With DD-PBE0 on HSE06 geometries, we obtain for a Pd_Al center in wurtzite AlN (space group P6_3mc, No. 186) (charge 0, spin 3/2, about C3v symmetry, nucleus: Al with 4 N at 1.86 to 1.90 Å, 3.14 Å from the atom with the most spin, mean of 6 alike) a quadrupole coupling eQVzz/h of ²⁷Al of -2.19 MHz and a net spin on the atom (in its Voronoi cell) of 0.009 electrons.